Task: estimate the r²SCAN result for the 151Eu Mössbauer spectrum of BaEu2Mn2O7 in Cmcm.
Answer: isomer shift against EuF3 (Eu) -4.1 mm/s

Task: estimate the r²SCAN result for tetragonal Mg3Cu5 in P4/mmm.
Answer: mean Bader basin volume (Mg) 5.7 Å³ and mean Bader basin volume (Cu) 19.3 Å³